Simulation summary

MS1 predicts that the (110) face of barium gold phosphide Ba<sub>2</sub>AuP (No. 225) (t<sub>film</sub> = 16.5 Å) has an ionization energy of 2.99 eV.
r2SCAN0 predicts that a Sn-for-As substitution (site 1 of 3) in As<sub>3</sub>BrO<sub>6</sub>Pb<sub>2</sub> (No. 11) (on 1 of 12 sublattice sites) (remark: doubtful) has a calculated largest eigenvalue gap in the neighborhood of the Fermi level of 2.586 eV.